Calculated properties

Compound; Space group; System; Theory; Result
Ni2TaMg; P4/mmm; Ti substituting for Ta, 1 out of 8; HSE12; D(E) averaged from about 0.4 eV below to about 0.4 eV above EF 0.304 states/eV per atom
ordered MgS0.5Te0.5; R3m; -; PET-MAD-S 1.6+D3(BJ) (machine-learned potential); ΔEf -1.33 eV atom⁻¹
AuAgC4N4; P2/c; Se substituting for N (site 2 of 2), 1 in 16; r²SCAN; "lattice constant a 6.379 Å; b-axis lattice constant 4.948 Å; c-axis lattice parameter 13.19 Å; mean dopant–nearest-neighbour distance 1.719 Å; volume change per atom 1.489 %"
ordered Ca2Zn0.5Cd0.5Si; P4/mmm; -; GGA-PBEsol; ΔH_mix relative to Ca2ZnSi (Fm-3m) and Ca2CdSi (Fm-3m) 0.954 meV per atom